Calculated properties

an O vacancy near the interface of amorphous Al2O3 on monolayer MoS2, 4.8 Å into the amorphous Al2O3 from interface 2, at a site bonded to 3 Al, Fermi level at the VBM of monolayer MoS2, against O2 molecules by HISS (remark: one site in one model; a lower structure may be missing; not checked against measurements) -> formation energy (charge +2) 0.47 eV
aqueous HF-assisted peracetic acid oxidation of the Si-H bond of Si(GeH₃)₃-H, a cluster model for SiGe, 3 extra explicit H2O, preassociated etchant at 1 mol/L, concerted oxidation by ωB97M-V/SMD//B3LYP-D4 (remark: this method missed its lab check) -> electronic energy of the reactant complex relative to the separated reactants -35.6 kJ/mol, electronic energy of the transition state relative to the separated reactants (Si-O forms, H-O forms, Si-H breaks, O-O breaks and 4 H transfers) 90.5 kJ/mol, electronic energy of the product complex relative to the separated reactants -441.3 kJ/mol
β-ZrF₄(100) plus one ZrF₄ formula unit, reaction Zr* + 4 F* + H2O(g) → ZrF3(OH)(g) + HF(g) at the added Zr atom (originally bonded to 6 F), 1.54 nm² surface cell by RPBE//r2SCAN+rVV10 (remark: r2SCAN+rVV10 missed its lab check on which materials etch) -> overall reaction energy per atom removed 0.36 eV
m-HfO₂, complex of a substitutional Ti impurity at the Hf site and a substitutional Sn impurity at the Hf site, charge +1, spin 1/2, about C1 symmetry, nucleus: Ti with 7 O at 1.89 to 2.24 Å, part of the defect, 2.06 Å from the atom with the most spin by PBEsol on HSE06 geometries (remark: transition-metal guests' couplings missed their lab check; much of the isotropic part may be the PAW potential's error; the orbital term is left out, and may be large) -> isotropic ⁴⁷Ti hyperfine coupling a 2.09 MHz
beta-Si₃N₄, complex of H in an interstitial position and a substitutional Ge impurity at the Si site, spin magnetic moments of 1 and 0 μB in charge states -2 and -3, respectively, metastable in charge state -2 by r2SCAN meta-GGA (remark: it has rearranged away from the named sites; one charge is never the lowest (negative U); the pair isn't bound at some charges; such energies were too low in their lab check) -> vertical photoionization energy (electron release from charge -3) 2.40 eV, vertical emission energy if radiative (hole capture at charge -3) 2.59 eV
Ti substituting for Al at the coincidence interface of Al-terminated θ-CuAl2(001) with O-terminated α-quartz SiO2(0001), one solute atom per 1.08 nm², matched at 3:5 surface cells, rotated by 15°, SiO2 strained by 3.5% and -0.4% by r2SCAN meta-GGA (remark: this method missed its lab check; an idealized interface, with no sites tried inside the SiO2; the partner has distorted; the conductor would break within itself first; the fracture surfaces are metastable; the bare oxygen-rich face may have a lower form) -> Rice-Wang change in the work of separation per solute atom (negative if embrittling) (solute on the CuAl2 fracture surface) 0.09 eV, change in the work of separation per area (solute on the CuAl2 fracture surface) 0.01 J/m²
B2 Zr1 [#191], vacancy-mediated migration of Au, replacing zirconium, with a zirconium-site vacancy as its partner by RPBE on r2SCAN geometries (remark: not checked against measurements; activation energies built on it missed their lab check) -> migration barrier (within the (001) plane) 4.64 eV, upper bound on the migration barrier (in all three dimensions) 7.87 eV, top of the highest hop in which the guest moves (above the lowest guest-vacancy pair) 4.64 eV
non-crystalline In–Ga–Zn oxide with [In]:[Ga]:[Zn] = 1:1:2, In atom (bonded to 6 O; 3.53 Å from the defect) at an O vacancy with one H 2.1 Å away (charge -1; as H on metal; the missing O was bonded to 2 Ga and 1 Zn; the metals nearest to the vacant site are Ga at 1.4 Å, Ga at 1.4 Å, Zn at 2.1 Å, In at 3.1 Å and Zn at 3.1 Å) by r2SCAN meta-GGA (remark: not checked against measurements; a learned potential made the glass; metals trap two of the electrons, and in HSE06 such forms are almost never as stable as charge +1; without the cell's charged background, about 0.2 eV higher per unit of positive charge; with the core hole its sign may differ) -> initial-state In 1s binding-energy shift (relative to its element's mean in the defect-free film) -0.28 eV, initial-state In 1s binding-energy shift (relative to the same atom without the defect) -0.01 eV
Pd_3 on F-terminated TiN(111), F filling every site of the next N layer, best structure from the search, no reaction with the substrate by r2SCAN+rVV10 (remark: this method missed its lab check; rests on an intact structure that is metastable against reacting with the surface; this method wrongly makes the bulk metal magnetic; an idealized termination) -> energy per atom relative to the bulk metal 2.72 eV
NiSi [Pnma], dissolved Ir, rich limits set by the pure elements or spontaneous vacancies, ignoring other compounds by r2SCAN meta-GGA (remark: this method missed its lab check) -> equilibrium activation energy of diffusion by Ni vacancies, from its most stable site (Ni-rich) 4.99 eV, equilibrium activation energy of diffusion by Ni vacancies, from its most stable site (Si-rich) 4.04 eV
formation of [GaI₂(H₂O)₄]⁺ from [GaI(H₂O)₅]²⁺ and I⁻ in water with loss of H₂O by ωB97M-V/SMD//B3LYP-D4 with 12 explicit outer waters plus a DLPNO-CCSD(T) correction found without them (remark: the same calculation in ωB97M-V/SMD missed its lab check; the method's mean absolute error on like measurements is 2.3 log units) -> log10 of the binding constant at 25 °C -4.1
initially clean Mo(110) surface with H at a coverage of 1.2 × 10¹⁴ cm⁻², recoil ejection of MoH from the surface, 7.852 eV outward recoil normal to the surface applied to all of MoH including shared ligands, one trajectory, 10 Mo-Mo and 2 H-Mo bonds to the surface, Mo 1.11 Å below the highest atom, A = 0.84 nm², T = 0 K by r2SCAN molecular dynamics -> angle of its flight from the normal (as the Mo comes clear) 7 degrees, kinetic energy of its lateral motion (as the Mo comes clear) 0.00 eV, kinetic energy of the slab (as the Mo comes clear) 0.19 eV, largest displacement in the slab (as the Mo comes clear) 0.50 Å
amorphous In-Zn oxide (In:Zn = 1:5), O atom (neighbours In at 2.01 Å (which has 4 O), Zn at 2.01 Å (4 O), Zn at 2.12 Å (4 O), Zn at 2.27 Å (4 O); 2.29 Å from the defect) at an O vacancy (charge 0; the missing O was bonded to 1 In and 3 Zn; nearest metals Zn at 1.7 Å, Zn at 1.9 Å, Zn at 2.0 Å, In at 2.6 Å and Zn at 3.1 Å) by r2SCAN meta-GGA (remark: not checked against measurements; a learned potential made the glass; it may ionize in a larger cell; with the core hole its sign may differ) -> initial-state O 1s binding-energy shift (relative to its element's mean in the defect-free film) -0.01 eV, initial-state O 1s binding-energy shift (relative to the same atom without the defect) 0.60 eV
ordinary Si–O bond near the interface between the SiO₂ film and the polar surfaces of 4H-SiC (model no. 3), 0.2 Å into the amorphous SiO2 from interface 1, the Si face, (0001), of 4H-SiC against SiO2, total charge 0, reaction: Si-O + H2O → Si-OH + H-O by r2SCAN + transition-state theory with a kT/h prefactor (remark: one path at one site in one model; a route with other bond changes is lower; HSE06 and r2SCAN have different tops; r2SCAN's zero-point terms may not suit the hybrids; not checked against measurements) -> log10 of the zero-point-corrected forward rate per second (at 125 °C) -9.3, log10 of the zero-point-corrected forward rate per second (at 400 °C) 0.0, log10 of the zero-point-corrected reverse rate per second (at 125 °C) -12.1, log10 of the zero-point-corrected reverse rate per second (at 400 °C) -1.6
Si1 Ti1 [#62], Si_Ti-V_Ti pair by RPBE (remark: the same calculation in r2SCAN missed its lab check on diffusion in compounds; a lower path may exist) -> migration barrier counted from the lowest metastable state on its path (along a) 3.10 eV
non-crystalline In–Ga–Zn oxide with [In]:[Ga]:[Zn] = 3:2:1, Ga atom (with a share of the trapped electrons; neighbours O at 1.90, 1.94, 1.96 and 2.14 Å; nearest metal In at 2.60 Å; 2.17 Å from the defect) at an O vacancy with one H 2.3 Å away (charge -1; as H on metal; the missing O was bonded to 2 In and 2 Ga; the metals nearest to the vacant site are In at 1.8 Å, Ga at 2.2 Å, In at 2.4 Å, Ga at 2.4 Å and In at 2.8 Å) by LAK on r2SCAN geometries (remark: such values missed their lab check; a learned potential made the glass; metals trap two of the electrons, and in HSE06 such forms are almost never as stable as charge +1; the sign means little, as η is near 1) -> quadrupole coupling C_Q of ⁷¹Ga -17.1 MHz, field-gradient asymmetry η 0.89
h-BN [P63/mmc], O on N's site next to interstitial H, at the measured lattice, charge +1, Cs symmetry, atom: the defect's O, with 3 B as neighbours by r2SCAN meta-GGA -> single-atom (Einstein) wavenumber (stiffest axis, with all other atoms held) 816 cm-1, single-atom (Einstein) wavenumber (middle axis, with all other atoms held) 751 cm-1, single-atom (Einstein) wavenumber (softest axis, with all other atoms held) 375 cm-1
zinc-blende GaAs [F-43m], Si on As's site next to a vacancy of As, charge -1, spin 1/2, about C1 symmetry, nucleus: Ga with 3 As at 2.50 to 2.62 Å and 1 Ga at 2.90 Å, 3.58 Å from the atom with the most spin by PBEsol on HSE06 geometries (remark: this charge is never the stable one; rough, as it's sensitive to the k-mesh; the isotropic part lacks core polarization) -> isotropic ⁶⁹Ga hyperfine coupling a 208 MHz, axial ⁶⁹Ga hyperfine coupling b (A∥ = a + 2b) 5.76 MHz
4H-SiC, complex of a substitutional O impurity at the C site and a substitutional Al impurity at the Si site, minimum-energy configuration at every charge state by DD-r2SCAN (remark: not checked against measurements) -> lowest principal value of the elastic dipole (positive if it expands the crystal) (charge 0) 1.2 eV, middle principal value of the elastic dipole (positive if it expands the crystal) (charge 0) 2.2 eV, highest principal value of the elastic dipole (positive if it expands the crystal) (charge 0) 16.2 eV
Hf1 O4 Zr1 [#7], complex of a substitutional N impurity at the O site and a substitutional La impurity at the Hf site, ordered alloy, lowest-energy configuration for each charge state by r2SCAN meta-GGA (remark: not checked against measurements) -> transition level above valence band (+2/0) 1.10 eV, pressure coefficient of the transition level's height above the valence band (+2/0) -9 meV/GPa, pressure coefficient of the transition level's depth below the conduction band (+2/0) 22 meV/GPa
WCl₅ on a suspended single layer of WS₂, associative (non-dissociative) adsorption at 0.72 nm⁻² by HSE06-D3//r2SCAN+rVV10 (remark: not checked against measurements) -> adsorption energy (negative if bound) -0.84 eV
Si-doped InAlP₂ (P-4m2, 1.4×10²¹ cm⁻³, 12.5% of In sites substituted), chemically ordered alloy, periodic neutral impurities, r2SCAN lattice of the undoped host, spin-orbit coupling neglected by r2SCAN meta-GGA (remark: the same calculation in HSE06 missed its lab check) -> calculated change in the band gap (undoped host with as many electrons in jellium) -0.021 eV
OH-terminated α-cristobalite SiO₂(101) with 4.9 single Si-OH groups per nm², band of the bend of OH bonded to Si (mixed with the Si-O stretch of OH bonded to Si; one mode per cell) at the reacting site before the step O-MoCl4* + SiH4 → O-MoHCl3* + SiH3Cl (earlier: MoCl5 binds at O-H and loses Cl as HCl), cell area 1.6 nm² by r2SCAN+rVV10 -> share of the named motion in the band 49 %
non-crystalline In–Ga–Zn oxide with [In]:[Ga]:[Zn] = 3:1:1, O atom (bonded to 1 In, 1 Ga and 2 Zn; 2.85 Å from the defect) at interstitial H (charge +1; as a hydroxyl; nearest metals In at 2.4 Å, Zn at 2.5 Å, Zn at 2.6 Å, In at 2.6 Å and In at 2.6 Å) by r2SCAN meta-GGA (remark: not checked against measurements; a learned potential made the glass; without the cell's charged background, about 0.2 eV higher per unit of positive charge; with the core hole its sign may differ) -> initial-state O 1s binding-energy shift (relative to its element's mean in the defect-free film) 0.17 eV, initial-state O 1s binding-energy shift (relative to the same atom without the defect) 0.13 eV
bare rutile GeO2(110), ordered monolayer of the phosphonic acid C4H11O3P (R-PO(OH)2 → RPO3H* + H*, R = butyl, H* on a surface anion), 3.74 molecules per nm², 2 per cell by rev-vdW-DF2 (remark: not checked against measurements; sensitive to the slab's thickness; a proton has passed between the heads, so the equation gives their average form) -> reaction energy per molecule (from the uncoated surface and the gas, negative if favourable) -2.78 eV, reaction energy per area (from the uncoated surface and the gas, negative if favourable) -10.4 eV/nm²
Si_Se defect in a free-standing GaSe monolayer by dielectric-dependent range-separated hybrid r2SCAN (remark: the defect holds the carrier little better than the perfect sheet does; such values missed their lab check) -> transition level above valence band (+2/+1) -0.32 eV, transition level below conduction band (+2/+1) 4.06 eV, transition level relative to the vacuum level (+2/+1) -7.11 eV
CoCl2(10-14) with one added CoCl2 unit, reaction CoBr* + Cl* → CoClBr(g) at the added Co atom (originally bonded to 4 Cl), 1.49 nm² cell by HSE06-D3(BJ)//r2SCAN+rVV10 (remark: not checked against measurements) -> desorption energy of the etch product 1.45 eV
short-circuited Re/wz-Zn₀.₆₇Mg₀.₃₃O/Re heterostructure with all layers (0001)-oriented, hcp rhenium contacts strained to fit a film 8 cation layers thick, ordered alloy with the less common cation in zigzag chains, single polarization domain by PBEsol on r2SCAN+rVV10 geometries (remark: the same calculation in r2SCAN+rVV10 missed its lab check; an interface reacted; a band edge is near the Fermi level in r2SCAN+rVV10, so carriers may spill into the film; includes any change in the interface's bonding) -> change in the electron barrier on polarization switching (pointing away from the electrode minus toward it) -0.80 eV
Si₃₆F₈O₆₈ model of FSG (SiOF) containing 7 atom % F, reaction Si-O + H2S → Si-SH + H-O of one molecule with one Si-O bond, attack on the Si of an SiO4 unit at one 1.63 Å bond chosen for a low saddle point, leaving O shared by 2 Si with a bridging angle of 132° by PBE0-D3(BJ) on r2SCAN+rVV10 geometries (remark: the same calculation in r2SCAN+rVV10 missed its lab check on reaction energies; the glass is a bond-switching model) -> reaction energy (from the free gas and the empty glass, negative if favourable) 1.08 eV
HF-mediated Ge–O bond scission in the GeO₂ model cluster Ge(OH)₃-OGe(OH)₃ in water, no extra explicit waters, [etchant] = 1 mol/L, by an associative mechanism by ωB97M-V/SMD//B3LYP-D4 (remark: this method missed its lab check; the change with temperature is unreliable) -> Gibbs energy barrier at 80 °C (largest rise from the reactants or any minimum reached first) 74.0 kJ/mol, log10 of the Eyring rate per bond in s⁻¹ (80 °C, 1 mol/L of etchant) 1.9
CH₃N(C)CH₂CHCH₂(ads) → CH₃N(C)CH₂CCH₂(ads) + H(ads) on the Ni(111) surface by RPBE//rev-vdW-DF2 (remark: not checked against measurements) -> reaction energy (each species adsorbed separately) 0.24 eV
WF₆ on a suspended single layer of MoSe₂, associative (non-dissociative) adsorption at 0.66 nm⁻² by RPBE-D3//r2SCAN+rVV10 (remark: not checked against measurements) -> adsorption energy (negative if bound) -0.35 eV